FeNi$_3$ (110)/cubic GeTe (110) junction by r2SCAN+rVV10 (remark: this method failed a lab check: work of separation) → work of separation 2.84 J m⁻²
TiRu (111)/AlGa$_3$N$_4$ (010) [wurtzite (11-20)] Schottky contact by r2SCAN+rVV10 with HSE06 band edges (remark: this method failed a lab check: a barrier's change between two metals on one substrate) → n-type Schottky barrier 1.40 eV, p-type Schottky barrier 2.33 eV
P21 HfZrO4(001) [ferroelectric hafnia (100)] on Fddd RuAl2(101) by r2SCAN+rVV10 with HSE06 band edges → barrier height for holes going from HfZrO$_4$ to RuAl$_2$ -4.54 eV, barrier height for electrons going from RuAl$_2$ to HfZrO$_4$ 0.59 eV
ScPd3 on GaAs(110) by DFT (r2SCAN) → interfacial energy γ 0.51 J m⁻²